formula	symmetry	theory	result
CoMgCuO4	Imma, #74	r²SCAN+U	b-axis hole effective mass 0.79 m0; hole effective mass along the c axis 33 m0
PtBiCa2O6	P21/c, #14	r²SCAN	average Bader volume of Ca 11.7 Å3; average Bader volume of Bi 15.3 Å3; average Bader volume of Pt 12.6 Å3; average Bader volume of O 13.2 Å3
ordered Sr3Sb1.5P0.5	P21/c, #14	r²SCAN+rVV10	formation energy from the elements -1.21 eV/atom
Y4LaTe5	Immm, #71	r²SCAN+rVV10	formation energy from the elements -1.60 eV/atom
Au2PbF8	I422, #97	r²SCAN	electron effective mass m* 2.00 m0
Y2TiMnSi2	P-4m2	r²SCAN	CIE L* 73; CIELAB a* 0.00; b* coordinate in CIELAB colour space 1; chroma in the CIE L*a*b* colour space 1
V4W2Al3C3	C2/c	r²SCAN	V/N 12.3 A^3/atom
Au2Cu3Pd3	Pmmm, #47	r²SCAN	DOS at E_F with SOC 0.37 per eV per atom